When SiHMe3 adsorbed on fluorinated bixbyite Y2O3(111), with 3.1 bridging F per nm² (0.52 intact molecules per nm²) is calculated with r2SCAN+rVV10, the min. d(H–Y), adsorbate H to surface Y is 2.70 Å and the largest Δr(Si–H) upon adsorption is 0.017 Å.